| Formula | Symmetry | System | Theory | Remark | Result | expt. |
|---|---|---|---|---|---|---|
| MgGeN2 | P21/c | +2% biaxial strain in the (010) plane | RPBE | - | electron effective mass 0.23 m_0 | - |
| In1 Lu1 O3 | P63/mmc, #194 | - | AM05 | - | computed bandgap 1.93 eV | - |
| Sn | P63/mmc, #194 | - | TPSS | - | DOS within ~0.2 eV of EF 0.042 states/eV per atom | - |
| Al10 Nb1 W1 | R-3, #148 | - | r2SCAN meta-GGA | - | a-axis lattice constant 4.947 angstrom; lattice parameter c 26.34 angstrom; D_calc 4.876 g/cm^3; mean nearest-neighbor separation 2.711 angstrom; shortest Al–neighbor distance in the first coordination shell 2.704 angstrom; maximum distance from Al to its first-shell neighbors 2.919 angstrom | - |
| Ge3 Si1 | P3m1, #156 | +1.5% biaxial strain in the (0001) plane | DFT (PBE) | - | total energy per atom referenced to zero strain 5.215 meV per atom; mean in-plane stress σ∥ (positive = tensile) 2.320 GPa | - |
| I1 In1 Li1 P1 | R3m, #160 | at 1 GPa | GLLB-SC | doubtful | mh* (harmonic average over directions) 0.422 m_0 | - |
| Hg1 S4 Sc2 | P-42m, #111 | - | PET-OMAD-S+D3(BJ) (machine-learned potential) | - | mean atomic volume 23.9 Å³/atom | - |
| Al2 In3 P5 | I-4m2, #119 | -1% biaxial strain in the (001) plane | DFT (PBEsol) | - | mh* (harmonic average over directions) 0.231 m_0; total energy per atom referenced to zero strain 1.520 meV per atom; mean in-plane stress σ∥ (positive = tensile) -1.044 GPa | - |
| Al4 As2 N1 P1 | R3m, #160 | - | PET-OMat-S (machine-learned potential) | - | formation energy per atom -0.47 eV atom⁻¹ | - |
| HfNb4N5 | I4/mmm | at 3 GPa | DFT (PBEsol) | - | computed bandgap 0.00 eV | - |
| Ir2 Ni1 Si4 Ti1 | Pm, #6 | - | DFT (PBEsol) | - | a-axis lattice constant 4.781 angstrom; unit cell dimension b 3.762 angstrom; lattice parameter c 6.196 angstrom; D_calc 9.113 g/cm^3; mean nearest-neighbor separation 2.335 angstrom; lattice angle β of the conventional cell 99.36 deg | - |
| Ag3 Au3 Ga2 | P-6m2, #187 | - | DFT (PBEsol) | - | D_calc 13.16 g/cm^3; mean nearest-neighbor separation 2.826 angstrom; a-axis lattice constant 5.783 angstrom; lattice parameter c 4.592 angstrom; average nearest-neighbor distance at the 12-coordinate Ga site 2.859 angstrom | - |
| LiBiO3 | R-3c | - | DFT (PBEsol) | - | mean atomic volume 12.0 Å³/atom | - |
| zinc-blende InP | F-43m | - | GLLB-SC | - | electron effective mass 0.08 m_0 | electron mass = 0.0795 m_e |
| Cu1 O4 Sr2 | I4/mmm, #139 | +3% uniaxial strain along [001] | DFT-LDA | - | computed bandgap 0.00 eV | - |
| SnPtS4 | P-3m1 | - | optB88-vdW | - | mean atomic volume 21.2 Å³/atom | - |
| Fe2 O5 Sr3 | Immm, #71 | -1% biaxial strain in the (001) plane | DFT (PBEsol) | - | maximum distance from Fe to its first-shell neighbors 1.922 angstrom; out-of-plane strain normal to (001) 0.562 % | - |
| Br1 Mo1 Te4 | - | atomically thin sheet, +1% uniaxial strain in its plane, at right angles to a shortest lattice vector | HSE06@PBE | - | computed direct band gap 1.631 eV | - |
| O2 Ti1 | Pnma, #62 | - | MACE-MPA-0 (machine-learned potential) | doubtful | formation energy per atom -3.21 eV atom⁻¹ | O2 Ti1 (phase not stated): formation enthalpy = -940 kJ/mol (298 K) |
| Pd1 Pt4 | R-3m, #166 | - | rev-vdW-DF2 | - | computed bandgap 0.00 eV | - |
| O4 Si1 Sn1 | Cmmm, #65 | - | HSE03 | - | computed direct band gap 3.690 eV | - |
| Li2TaSbO6 | P4/m | - | DFT (PBE) | doubtful | mh* (harmonic average over directions) 1.615 m_0 | - |
| In2 Li1 Pt1 | Fm-3m, #225 | - | PET-MAD-S 1.6 (machine-learned potential) | - | mean atomic volume 17.5 Å³/atom | - |
| Nb1 P1 | I41md, #109 | - | r2SCAN meta-GGA | - | mean atomic volume 15.9 Å³/atom | - |